Formula	Case	Method	Remark	Result
Al2O3 (amorphous, 7.2 surface F per nm²)	Pt atom (bonded to 8 C) of intact adsorbed Pt(MeCp)Me3, areal coverage of 0.90 per square nanometer	PBEsol ΔSCF on r²SCAN+rVV10 geometries	its lab check passed, but had no case like this; one small patch, and a learned potential made the glass; the surface is metastable, as it has a lower form; its calibration, in a metal, may not carry over; less sure for a transition metal in a compound	Pt 4f7/2 BE (vs. E_vac of the adsorbate-free surface, one-point calibration to experiment) 79.46 eV
bare Pt(111)	surface Pt atom (bonded to 9 Pt, and to C of the adsorbate; 0.2 Å above the adsorbate-free surface's top heavy atom; one of 2 alike) beside reacted GaEt3 (split into C2H5Ga (on Pt) and 2 × C2H5 (on Pt)), coverage 0.94 per nm²	PBEsol ΔSCF on r²SCAN+rVV10 geometries	its lab check passed, but had no case like this; other products may be lower	Pt 4f7/2 binding energy (referenced to the Fermi level, calibrated to one measured line) 71.40 eV; XPS chemical shift of Pt 4f7/2 from the substrate component 0.34 eV